RPBE run on Ti2GaN MAX phase (10-10) surface finished: *CO adsorption energy ΔE from RPBE = -1.01 eV
r²SCAN run on Mn-Fe-Co compound MnFe2Co3 [P4/mmm, no. 123] finished: average volume per atom = 12 Å³ per atom
r²SCAN run on platinum titanium silicide (Pt2TiSi) [Pnma, no. 62] finished: shear elastic modulus = 60 GPa, Young's modulus = 165 GPa
HSE06 run on Li3Bi5(PO4)6 [P1, no. 1] finished: average volume per atom = 14 Å³ per atom
DD-RSH-CAM with spin-orbit coupling run on pyrargyrite silver thioantimonite [R3c, no. 161] finished: calculated difference between the lowest direct and fundamental band gaps (E_dir − Eg) in DD-RSH-CAM = 0.59 eV
r²SCAN run on BaAg4Ga2 [Cmmm], (041) surface finished: electron work function = 3.6 eV
HSE06 run on LaHfSbO6 [P312] finished: average volume per atom = 14 Å³ per atom
HSE06, as a correction to r2SCAN+rVV10 run on FeSbSe (010) surface [P2_1/c, no. 14] finished: HSE06-calculated ionization energy (IE) = 5.31 eV, electron affinity (EA) from the HSE06 hybrid functional = 4.13 eV